Computed values

Crystal & System & Functional & Remark & Result \\
\hline
beta-silicon carbide & oxygen-on-carbon substitution, charge +2, defect conc. 1E20 cm-3, w/o free-carrier scattering & PBEsol (partly with r²SCAN force constants) + T-matrix and Boltzmann transport & the same calculation in r2SCAN missed its lab check on dopants that give free carriers; may not be converged in the phonon mesh & lattice thermal conductivity κ$_{L}$ at 300 K in the mass-only approximation for defect scattering 477 W/mK \\
cubic diamond (carbon) & substitutional arsenic atom, q = +1, no scattering by free electrons or holes & PBEsol (partly with r²SCAN force constants) + T-matrix and Boltzmann transport & the same calculation in r2SCAN missed its lab check on dopants that give free carriers; from a small supercell, whose images affect the defect strongly & phonon thermal conductivity at 300 K and a defect density of 1 × 10¹⁷ cm⁻³ 2290 W/mK; lattice component of the thermal conductivity at 300 K with 1 × 10¹⁸ defects per cm³ 2140 W/mK; κ$_{lat}$(300 K) at a defect concentration of 1×10¹⁹ cm⁻³ 1520 W/mK; phononic thermal conductivity at 300 K with 1 × 10²⁰ defects per cubic centimeter 592 W/mK \\